Computed values

Formula	Space group	System	Functional	Mean radial shift ⟨Δr⟩ of the defect's first neighbours (negative if inward) [Å]	Maximum atomic displacement in the host lattice [Å]
Pd2Al3	C2/m	neutral Al vacancy (11-fold site), under -1.5% of biaxial strain in the (11-20) plane, 30-atom cell	PBEsol	-0.033	0.131
Pt2NbSi3	Pmc21, No. 26	neutral V_Si center (next to 4 Nb and 2 Pt), 24 atoms/cell	r²SCAN	-0.033	0.155
ordered Ga0.5Al0.5As	Cm, No. 8	neutral V_As center (site 1 of 4), biaxially strained by -0.8% in the (100) plane ({0001} in hexagonal notation), cell of 32 atoms	PBEsol	-0.179	0.548
ordered GaP0.5As0.25Sb0.25	I-4, No. 82	neutral V_Sb center, 32 atoms/cell	PBEsol	-0.250	0.772